Calculated properties

Task: estimate the PBEsol+DMFT result for Ta substituting for Co in CoPt3 in Pm-3m (1 in 8).
Answer: largest lasting magnetic moment of any d shell in the paramagnetic regime 1.754 μB and maximum instantaneous local moment of a d shell 1.978 μB

Q: What does PBEsol+DMFT give for CrRh2Sn in P4/mmm?
A: The largest lasting magnetic moment of any d shell in the paramagnetic regime is 3.849 μB and the maximum instantaneous local moment of a d shell is 4.020 μB.

Task: estimate the PBEsol+DMFT result for CuCo₃Al₂ in No. 123.
Answer: largest lasting magnetic moment of any d shell in the paramagnetic regime 0.358 μB, maximum instantaneous local moment of a d shell 1.414 μB and ratio of the quasiparticle effective mass to the band mass 1.625

Q: What does PBEsol+DMFT give for cubic FeHfF₆?
A: The largest lasting magnetic moment of any d shell in the paramagnetic regime is 3.916 μB and the maximum instantaneous local moment of a d shell is 3.927 μB.

Q: What does PBEsol+DMFT give for V substituting for Mn in MnFe2Al in Fm-3m (1 in 8) (remark: not the ground state)?
A: The largest lasting magnetic moment of any d shell in the paramagnetic regime is 2.814 μB and the maximum instantaneous local moment of a d shell is 3.152 μB.

Task: estimate the PBEsol+DMFT result for Ca₃Mn₂O₇ in No. 36 (remark: not the ground state).
Answer: largest lasting magnetic moment of any d shell in the paramagnetic regime 2.919 μB and maximum instantaneous local moment of a d shell 3.128 μB

Q: What does PBEsol+DMFT give for KRuO₃ in No. 166?
A: The largest lasting magnetic moment of any d shell in the paramagnetic regime is 0.266 μB, the maximum instantaneous local moment of a d shell is 1.616 μB and the ratio of the quasiparticle effective mass to the band mass is 1.258.

Q: What does PBEsol+DMFT give for K₂Mn₃S₄ in No. 13 (remark: not the ground state)?
A: The largest lasting magnetic moment of any d shell in the paramagnetic regime is 4.741 μB and the maximum instantaneous local moment of a d shell is 4.768 μB.

Q: What does PBEsol+DMFT give for T′-La₂CuO₄ in No. 139?
A: The largest lasting magnetic moment of any d shell in the paramagnetic regime is 0.152 μB and the maximum instantaneous local moment of a d shell is 0.728 μB.

Q: What does PBEsol+DMFT give for CrPt₂Al in No. 123?
A: The largest lasting magnetic moment of any d shell in the paramagnetic regime is 3.961 μB and the maximum instantaneous local moment of a d shell is 4.104 μB.

Task: estimate the PBEsol+DMFT result for boron incorporated on the oxygen sublattice in eta-Ti₄Cu₂O (1 in 4).
Answer: largest lasting magnetic moment of any d shell in the paramagnetic regime 0.439 μB and maximum instantaneous local moment of a d shell 1.696 μB

Q: What does PBEsol+DMFT give for TiPdAu₂ in No. 59?
A: The largest lasting magnetic moment of any d shell in the paramagnetic regime is 0.313 μB, the maximum instantaneous local moment of a d shell is 1.657 μB and the ratio of the quasiparticle effective mass to the band mass is 1.266.